Calculated properties

## SiHMe3 adsorbed on hydroxylated monoclinic HfO2(-111), with 2.3 terminal OH, 2.3 bridging OH and 2.3 H2O per nm², coverage 0.76 per nm², intact
r2SCAN+rVV10 results
shortest adsorbate–surface H–Hf distance: 2.26 Å
largest-magnitude change in Si-H bond length on adsorption (signed): 0.018 Å
largest-magnitude change in Si-C bond length on adsorption (signed): -0.013 Å